DFT results

Q: What does DFT-r2SCAN give for an O atom (bonded to 1 In, 1 Ga and 2 Zn; 3.69 Å from the defect) at an O vacancy (charge +2; the missing O was bonded to 1 Ga and 2 Zn; nearest metals Zn at 2.6 Å, Zn at 2.8 Å, Zn at 2.9 Å, Ga at 2.9 Å and Ga at 3.5 Å) in amorphous InGaZnO4 (remark: not checked against measurements; a learned potential made the glass; without the cell's charged background, about 0.2 eV higher per unit of positive charge; with the core hole its sign may differ)?
A: The initial-state ΔBE(O 1s) vs. the O mean in the defect-free film is 1.33 eV and the O 1s binding energy shift without final-state effects, relative to the same atom in the absence of the defect is 0.20 eV.